With RPBE//r2SCAN+rVV10, we obtain for the etch step (*O)Si(CH3)3 + HF(g) + H2O(g) → *OH + H2O(g) + SiF(CH3)3(g) (HF breaking the last Si-O back bond, with H2O as the proton's relay) on α-cristobalite SiO2(101) with 4.9 single silanols per nm² (1.63 nm² cell) (remark: not checked against measurements) a total binding energy of the two coadsorbed reactants relative to the free molecules and surface (negative if bound) of -0.60 eV, an overall reaction energy (isolated reactants to isolated products) of -0.52 eV, an E(adsorbed products) − E(separated reactants) of -0.84 eV and a total desorption energy of the two gaseous products of 0.32 eV. Calculations on the etch step (*N)3Si(OH) + H2O(g) + H2O(g) → (*N)2Si(OH)2 + *NH + H2O(g) (H2O breaking the Si-N back bond, with a second H2O as the proton's relay) on a-Si3N4 surface model with 4.3 NH2 sites and 4.3 NH sites per nm² (at the Si that starts bonded to O at 1.65, N at 1.73, N at 1.78 and N at 1.79 Å, whose 1.78 Å bond breaks, 1.16 nm² cell) with RPBE//r2SCAN+rVV10 (remark: not checked against measurements; one patch of a glass that a learned potential made; one site of one small amorphous model; the surface is metastable, as it has a lower form) yield a total binding energy of the two coadsorbed reactants relative to the free molecules and surface (negative if bound) of -0.71 eV and a rxn energy (sep. reactants → sep. products, best site found) of -1.13 eV. Calculations on the etch step (*GeH)(*Si)2Si(OH) + HF(g) + H2O(g) → (*GeH)(*Si)2SiF + H2O(g) + H2O(g) (HF replacing OH, with H2O as the proton's relay) on Si0.5Ge0.5(100) fully covered by OH–Si–Ge–H dimers, with the adsorbates on alternating sides of the row (at the Si that starts bonded to O at 1.66, Si at 2.35, Si at 2.36 and Ge at 2.47 Å, whose 1.66 Å bond breaks, 1.22 nm² cell) with HSE06-D3(BJ)//r2SCAN+rVV10 with a ωB97M-V cluster correction (remark: not checked against measurements; one random arrangement of the alloy) yield a total binding energy of the two coadsorbed reactants relative to the free molecules and surface (negative if bound) of -1.24 eV, an overall reaction energy (isolated reactants to isolated products) of -0.38 eV, an E(adsorbed products) − E(separated reactants) of -1.23 eV and a total desorption energy of the two gaseous products of 0.85 eV.